r2SCAN meta-GGA run on InGaZnO4 with an amorphous structure, O atom (bonded to 2 In and 1 Ga; 3.96 Å from the defect) at an O vacancy holding one H (charge -1; as H on metal; the missing O was bonded to 2 Ga and 1 Zn; nearest metals Ga at 1.9 Å, Zn at 2.1 Å, Ga at 2.7 Å, Ga at 3.1 Å and Zn at 3.4 Å) (remark: such values missed their lab check; a learned potential made the glass; it may ionize in a larger cell; metals trap two of the electrons, and in HSE06 such forms are almost never as stable as charge +1) finished: ¹⁷O quadrupole coupling constant (C_Q) = 3.98 MHz, asymmetry ηQ of the quadrupole coupling tensor = 0.52